Computed values

| crystal | symmetry | case | theory | remark | result |
|---|---|---|---|---|---|
| wurtzite aluminum nitride | - | pair made of substitutional Hf on the Al site and a vacancy on the Al sublattice, charge 0, spin 1, about Cs symmetry | HSE06 hybrid DFT | - | sum of Al atomic spin populations 0.02 electrons; sum of Hf atomic spin populations 0.00 electrons; sum of N atomic spin populations 1.98 electrons |
| alpha-Al2O3 | R-3c | Os on Al's site, charge +1, spin 1, about C1 symmetry | PBEsol on HSE06 geometries | not fully relaxed | sum of Al atomic spin populations 0.05 electrons; sum of O atomic spin populations 0.58 electrons; sum of Os atomic spin populations 1.37 electrons |